First-principles data

| compound | symmetry | system | method | result | experimental value |
|---|---|---|---|---|---|
| BaCu2As2 | P4/nmm | - | OFR2 | near-Fermi-level density of states (DOS, window half-width ≈ 0.2 eV) 0.394 states/eV per atom | - |
| face-centered cubic Ir | - | -0.8% (111) biaxial strain | HSE06 | near-Fermi-level density of states (DOS, window half-width ≈ 0.2 eV) 0.702 states/eV per atom; Fermi-surface average of vF 9.704 10⁵ m/s | - |
| WMoSi2C4 | P3m1 | uniaxial [0001] strain of +2%, laterally clamped | r²SCAN | near-Fermi-level density of states (DOS, window half-width ≈ 0.2 eV) 0.397 states/eV per atom; strain energy per atom 7.085 meV per atom; σ_uniaxial (tensile > 0) 9.672 GPa | - |
| LaScSe2 | R3m | - | r2SCAN+SOC | near-Fermi-level density of states (DOS, window half-width ≈ 0.2 eV) 0.384 states/eV per atom; Fermi-surface average of vF 3.092 10⁵ m/s | - |
| Ta4GeC2P | P-6m2 | - | r²SCAN | near-Fermi-level density of states (DOS, window half-width ≈ 0.2 eV) 0.249 states/eV per atom | - |
| Cu3Au-type MnNi3 | - | +1.6% biaxial strain in (001), no Poisson relaxation | TM | near-Fermi-level density of states (DOS, window half-width ≈ 0.2 eV) 0.730 states/eV per atom; Fermi-surface average of vF 3.351 10⁵ m/s; spin polarisation in the vicinity of the Fermi level 4.71 %; largest single-site spin moment (m_max) 3.377 Bohr magnetons; strain energy per atom 7.577 meV per atom; mean in-plane stress (negative in compression) 7.276 GPa | unstrained MnNi3 (Pm-3m): ordered moment 3.2 μB (for Mn, ordered alloy) |
| Ba4SbP | P4/mmm | on the lattice of Ba4AsP | r²SCAN | near-Fermi-level density of states (DOS, window half-width ≈ 0.2 eV) 0.525 states/eV per atom; isotropically averaged Drude plasma energy 2.216 eV; basal-plane Drude plasma energy ħω_p 2.171 eV; Drude plasma frequency for light polarized along c 2.305 eV; bulk resistivity × MFP, directional mean 41.48 10⁻¹⁶ Ω m²; basal-plane resistivity scaling figure of merit (ρ0λ) 41.60 10⁻¹⁶ Ω m² | - |
| CuNiGaAl | P4mm | - | MS0 | near-Fermi-level density of states (DOS, window half-width ≈ 0.2 eV) 0.230 states/eV per atom; Fermi-surface average of vF 9.102 10⁵ m/s | - |
| Ta3WMo2 | P4/mmm | - | HISS+SOC | near-Fermi-level density of states (DOS, window half-width ≈ 0.2 eV) 0.589 states/eV per atom | - |
| MgPtCuSn | F-43m | - | HSE06 | near-Fermi-level density of states (DOS, window half-width ≈ 0.2 eV) 0.206 states/eV per atom; Fermi-surface average of vF 13.52 10⁵ m/s; G_Hill 28.72 GPa; Young's modulus E in the Hill approximation 79.67 GPa; C11 125.5 GPa; C12 113.2 GPa | - |
| Heusler TiNi2Ga | - | - | MS-B86bl | near-Fermi-level density of states (DOS, window half-width ≈ 0.2 eV) 0.795 states/eV per atom; Fermi-surface average of vF 2.984 10⁵ m/s | - |
| V5Pd | Cmmm | - | LDA | near-Fermi-level density of states (DOS, window half-width ≈ 0.2 eV) 0.872 states/eV per atom | - |
| TaNbSiC3 | P3m1 | cell parameters taken from TaCrSiC3 | PBEsol | near-Fermi-level density of states (DOS, window half-width ≈ 0.2 eV) 0.392 states/eV per atom | - |
| AlGa | R-3m | cell parameters taken from MgGa | LDA | near-Fermi-level density of states (DOS, window half-width ≈ 0.2 eV) 0.372 states/eV per atom; Fermi-surface average of vF 14.04 10⁵ m/s | - |
| Sc2RuGa | P4/mmm | pressure: 1.5 GPa | HSE06 | near-Fermi-level density of states (DOS, window half-width ≈ 0.2 eV) 0.286 states/eV per atom; Fermi-surface average of vF 6.650 10⁵ m/s | - |
| AuAl | P-6m2 | - | LAK | near-Fermi-level density of states (DOS, window half-width ≈ 0.2 eV) 0.284 states/eV per atom; Fermi-surface average of vF 11.53 10⁵ m/s | - |